Task: estimate the WC result for the Ca-Y-Pt-Zn compound CaYPt4Zn2 (P-6m2, No. 187).
Answer: DOS near EF (about ±0.2 eV) 0.401 states/eV per atom

Task: estimate the DFT-r2SCAN result for CaIrPtSi2 (I-4m2).
Answer: DOS near EF (about ±0.2 eV) 0.349 states/eV per atom

Task: estimate the DFT-r2SCAN result for ZrNb3C2N2 (P4/mmm, No. 123).
Answer: DOS near EF (about ±0.2 eV) 0.376 states/eV per atom

Task: estimate the DFT-PBEsol result for the Sr-Pt-Cd compound Sr2Pt2Cd (Immm, No. 71).
Answer: DOS near EF (about ±0.2 eV) 0.439 states/eV per atom, intraband plasma frequency ωp (isotropic average) 4.598 eV and (ρλ)_avg over directions 15.90 10⁻¹⁶ Ω m²

Q: What does DFT-r2SCAN give for Ni6Ge2Si (P-62m)?
A: The DOS near EF (about ±0.2 eV) is 0.297 states/eV per atom.

Task: estimate the DFT-PBEsol result for the Pt-Mn compound PtMn (Pm-3m, No. 221) (remark: not the ground state).
Answer: DOS near EF (about ±0.2 eV) 0.612 states/eV per atom, average vF 5.629 10⁵ m/s, electron spin polarization in an energy window around EF -40.70 % and largest atomic spin magnetic moment 3.840 Bohr magnetons
In the lab, PtMn (P4/mmm) shows an ordered moment of 4.3 μB (for Mn, atomically ordered).

Q: What does r2SCAN+rVV10 give for the Ti-Ni-Zn compound Ti3Ni2Zn3 (P-62m, No. 189)?
A: The DOS near EF (about ±0.2 eV) is 0.730 states/eV per atom.

Task: estimate the vdW-DF3-opt2 result for the Ir-Pt-Cu-Al compound Ir2PtCu2Al3 (Cmm2, No. 35).
Answer: DOS near EF (about ±0.2 eV) 0.351 states/eV per atom

Q: What does r2SCAN+rVV10 give for Ga3AlP2Sb2 (P3m1)?
A: The DOS near EF (about ±0.2 eV) is 0.021 states/eV per atom.

Task: estimate the rSCAN result for hexagonal vanadium diboride (uniaxial strain ∥ [0001]: +1.5%).
Answer: DOS near EF (about ±0.2 eV) 0.404 states/eV per atom and average vF 5.003 10⁵ m/s

Q: What does WC give for the Ba-Mg-Au compound BaMgAu (P4/nmm, No. 129) (remark: doubtful: it relaxed to a cell whose proportions differ from the given one's by over 8%)?
A: The DOS near EF (about ±0.2 eV) is 0.741 states/eV per atom.

Q: What does WC give for the Sc-Ga-Al compound ScGa3Al2 (P-3m1, No. 164)?
A: The DOS near EF (about ±0.2 eV) is 0.256 states/eV per atom.

Q: What does DFT (LDA) give for calcium cadmium arsenide (CaCd5As4) (P-3m1, No. 164)?
A: The DOS near EF (about ±0.2 eV) is 0.159 states/eV per atom.

Task: estimate the DFT-HSE06 result for barium hafnium arsenide (BaHfAs2) (R-3m, No. 166).
Answer: DOS near EF (about ±0.2 eV) 0.093 states/eV per atom, G_Hill 43.34 GPa, VRH-averaged elastic modulus E 107.4 GPa, C11 117.6 GPa, C12 32.63 GPa and C13 46.60 GPa

Q: What does DFT (LDA) give for TaRu3Ge2 (P4/mmm) (+1.6% uniaxial strain along [001])?
A: The DOS near EF (about ±0.2 eV) is 0.602 states/eV per atom.

Q: What does DFT-HSE06 give for the Ta-Mn compound Ta2Mn (I4/mmm, No. 139)?
A: The DOS near EF (about ±0.2 eV) is 0.255 states/eV per atom, the average vF is 8.002 10⁵ m/s, the G_Hill is 134.5 GPa, the VRH-averaged elastic modulus E is 339.0 GPa, the C11 is 452.8 GPa and the C12 is 108.8 GPa.

Q: What does MS-PBEl give for Mg6ZnSi (Pm-3) (remark: doubtful)?
A: The DOS near EF (about ±0.2 eV) is 0.310 states/eV per atom.

Q: What does r2SCAN+rVV10 give for CdI2-type zirconium ditelluride (uniaxial strain ∥ [1-100]: +4.5%)?
A: The DOS near EF (about ±0.2 eV) is 0.192 states/eV per atom and the average vF is 3.543 10⁵ m/s.

Q: What does DFT-r2SCAN give for Mg4Ag3In (P4/mmm)?
A: The DOS near EF (about ±0.2 eV) is 0.250 states/eV per atom.

Task: estimate the DFT-r2SCAN result for Cr2Ni (Fd-3m).
Answer: DOS near EF (about ±0.2 eV) 0.973 states/eV per atom

Q: What does rVV10 give for WReS3Te (P3m1, No. 156)?
A: The DOS near EF (about ±0.2 eV) is 0.395 states/eV per atom.

Task: estimate the WC result for lutetium rhodium boride (LuRh3B2) (P6/mmm, No. 191).
Answer: DOS near EF (about ±0.2 eV) 0.379 states/eV per atom

Q: What does DFT-PBEsol give for sodium aluminum silicide (NaAlSi) (P4/nmm, No. 129)?
A: The DOS near EF (about ±0.2 eV) is 0.159 states/eV per atom.

Task: estimate the DFT (LDA) result for LaPdGe2Si (I4mm, No. 107) (-1% biaxial strain parallel to (100)).
Answer: DOS near EF (about ±0.2 eV) 0.267 states/eV per atom, elastic strain energy 1.486 meV atom⁻¹ and ⟨σ∥⟩ (tension positive) -1.435 GPa